Crystal  Case  Theory  CN_eff(F)  Mean bond length around F [angstrom]  CN_eff(N)  Mean bond length around N [angstrom]
antipolar orthorhombic (Pbca) Hf0.5Zr0.5O2 with N on 1.56% of the anion sites and F on 1.56% of the anion sites  stress-free, one quasi-random Hf16Zr16O62NF cell  r²SCAN+rVV10  3.0  2.251  4.0  2.112